| compound | space group | theory | bulk modulus [GPa] |
|---|---|---|---|
| rhombohedral Ti2SnN | No. 166 | HSE06 | 147 |